Computed values

## Ho5NiPb3 (space group P63/mcm)
r²SCAN results
N(EF) including spin-orbit coupling: 0.75 per eV per atom